At the DD-PBE0 on HSE06 geometries level, a substitutional Si impurity at the Al site neighboring a substitutional Ge impurity at the Al site (Si_Al–Ge_Al) in α-aluminium oxide (No. 167) (charge -1, spin 1/2, about C3 symmetry, nucleus: Al with 6 O at 1.87 to 2.07 Å, 2.87 Å from the atom with the most spin) (remark: this charge is never the stable one; the isotropic part lacks core polarization) shows an isotropic ²⁷Al hyperfine coupling a of 35.5 MHz and an axial ²⁷Al hyperfine coupling b (A∥ = a + 2b) of 5.55 MHz. According to PBEsol on HSE06 geometries, a substitutional Ti impurity at the Al site neighboring a substitutional Sc impurity at the Al site (Ti_Al–Sc_Al) in aluminum nitride (charge 0, spin 1/2, about Cs symmetry, nucleus: Al with 4 N at 1.88 to 1.91 Å, 3.02 Å from the atom with the most spin) (remark: the isotropic part lacks core polarization) has an isotropic ²⁷Al hyperfine coupling a of 34.9 MHz and an axial ²⁷Al hyperfine coupling b (A∥ = a + 2b) of 1.10 MHz.